DFT results

| Crystal | Symmetry | Method | Effective mass of electrons [m_0] |
|---|---|---|---|
| FeTe | Cmme | r²SCAN+rVV10 | 1.40 |
| BaSn2Cl6 | C2/m | r²SCAN+rVV10 | 0.63 |